Calculated properties

TS for the homogeneous vapor-phase exchange of ligands that converts MoBr₄ and BCl₃ into MoBr₃Cl and BBrCl₂, step 2 of 2 along the triplet reaction coordinate
functional: ωB97X-D3(BJ)
B-Br distance (bond that the reaction forms): 1.99 Å
B-Br Mayer bond order (bond that the reaction forms): 0.99

baddeleyite (zirconia), (N_{O}–Nb_{Zr}) defect complex, charge +1, spin 1/2, on the O site with 3 Zr at a mean 2.09 Å, about C1 symmetry, nucleus: Nb with 6 O at 1.91 to 2.23 Å and 1 N at 2.02 Å, part of the defect, 2.02 Å from the atom with the most spin
functional: PBEsol on HSE06 geometries
remark: transition-metal guests' couplings missed their lab check; this charge is never the stable one
isotropic ⁹³Nb hyperfine coupling a: -39.1 MHz
axial ⁹³Nb hyperfine coupling b (A∥ = a + 2b): -2.20 MHz

breaking of the germanium-hydrogen bond in Ge(GeH₃)(SiH₃)₂-H (a molecular model of SiGe) by the F⁻ ion in water, 3 extra explicit H2O, [etchant] = 1 M, direct route, no adduct
functional: ωB97M-V/SMD//B3LYP-D4
remark: this method missed its lab check; the change with temperature is unreliable; ωB97M-V's barriers for Ge and SiGe are far above those from measured etch rates
Gibbs energy barrier at 80 °C (largest rise from the reactants or any minimum reached first): 191.0 kJ/mol
log10 of the Eyring rate per bond in s⁻¹ (80 °C, 1 mol/L of etchant): -15.4

initially bare Al(100), after adsorbing 6.3 I per nm², 1.27 nm² cell
functional: r2SCAN+rVV10
remark: a rebuilt layer, which a real surface needn't reach
mean Bader charge before the modification (lifted surface Al bonded to 1 I of the added atoms): 0.00 e
mean length of the intact back bonds to Al before the modification (lifted surface Al bonded to 1 I of the added atoms): 2.820 Å
mean length of the intact back bonds to Al after the modification (lifted surface Al bonded to 1 I of the added atoms): 2.708 Å

α-quartz GeO2 (P3121), P on Ge's site next to Y on Ge's site, charge 0
functional: DFT (r2SCAN)
remark: such values missed their lab check
initial-state O 1s binding-energy shift from the perfect crystal (one atom 4.7 Å from the defect's centre): 0.19 eV
initial-state Ge 2p binding-energy shift from the perfect crystal (one atom 4.7 Å from the defect's centre): 0.45 eV
initial-state O 1s binding-energy shift from the perfect crystal (one atom 5.0 Å from the defect's centre): 0.06 eV

4H-SiC (P63mc), Mg on Si's site next to a vacancy of Si, on the quasi-cubic site of Si and the quasi-cubic site of Si, net spin 1 μB at charge -1 and 2 μB at charge -2, in a metastable form at charge -2
functional: HSE06 + one-dimensional multiphonon theory
remark: the same atoms are lower as another defect; may be a broken-symmetry spin state; the spin is unsure; the pair isn't bound at some charges; other routes probably dominate; such values missed their lab check badly, and real capture can be far faster
direct multiphonon capture cross-section at 300 K (electron capture at charge -1): 3e-23 cm²
direct multiphonon capture cross-section at 150 K (electron capture at charge -1): 5.2e-24 cm²
direct multiphonon capture cross-section at 450 K (electron capture at charge -1): 1.1e-22 cm²
direct multiphonon capture coefficient at 300 K (electron capture at charge -1): 5.9e-16 cm³/s
activation energy of the capture cross-section near 300 K (electron capture at charge -1): 0.07 eV

BAs (F-43m) with Si on 6.25% of the As sites (2.3×10²¹ cm⁻³), periodic array of neutral dopants, at the undoped r2SCAN lattice, no spin-orbit coupling
functional: TASK on r2SCAN geometries
remark: not checked against measurements
theoretical band gap of the undoped host: 1.574 eV

bimolecular gas-phase addition step N₂H₄ + CrO₂Cl₂ → CrO(NH₂NH)(OH)Cl₂
functional: ωB97M-V on a saddle from the learned potential OrbMol-v2
remark: not checked against measurements; DFT didn't confirm this saddle
transition-state electronic energy relative to the separated reactants (singlet path): 40.8 kJ/mol

Si vacancy with added H near the interface of SiO2 on 4H-SiC(11-20), 4H-SiC side, 2.3 Å from interface no. 1
functional: DFT (r2SCAN)
remark: one site in one model; the same calculation in HSE06 missed its lab check
transition level above valence band of 4H-SiC (-1/-2): 2.08 eV

titanium monosilicide (TiSi) (Pnma), cleavage on the (011) plane, FeB-type structure, b < c < a setting, cleaved across a 0.62 Å interplanar gap, Si-terminated on both faces
functional: DFT (r2SCAN)
density of broken bonds: 34.9 per nm²
longitudinal elastic stiffness along the plane's normal: 288 GPa

alpha-alumina, Agᵢ center, spin magnetic moments of 0 and 1 μB in charge states +1 and 0, respectively
functional: DD-r2SCAN
remark: the same atoms are lower as another defect; one charge is never the lowest (negative U)
transition level above valence band (+1/0): 7.99 eV
transition level below conduction band (+1/0): 2.15 eV

gallium arsenide (GaAs), (B_{Ga}–V_{As}) defect complex, charge +1, Cs symmetry, local vibrational mode: the 3rd highest of 3
functional: RPBE at r2SCAN's lattice
harmonic wavenumber (64-site cell, one k-point): 336 cm-1